formula; system; theory; calculated energy gap [eV]
PbS (lead monosulfide); (001) slab, thickness ~12 Å, Cd replacing the outermost Pb atoms; rVV10; 0.16